- Al2PN (P-4m2): DFT (r2SCAN) lowest optical phonon at the zone centre (negative if imaginary) 225.9 cm⁻¹